Within r2SCAN meta-GGA, interstitial hydrogen close to the interface of m-HfO2(001) with amorphous SiO2 (at a depth of 5.6 Å from interface 2 in m-HfO2, coordination 1 O at q = +1, 3 Hf at q = -1) (remark: one site in one model; its depth differs with its charge; the same calculation in HSE06 missed its lab check) is found to have a height of the +1/-1 charge-state transition level above the valence band maximum of monoclinic HfO2 of 3.14 eV.